Computed values

Within HSE06 on r2SCAN geometries, an In atom (bonded to 5 O at 2.10 to 2.23 Å) in amorphous In-Zn oxide (In:Zn = 5:1) (defect-free, quenched sample 3) (remark: such values missed their lab check, which had only other elements; a learned potential made the glass) is found to have a ¹¹⁵In NMR quadrupolar coupling parameter C_Q of 147 MHz.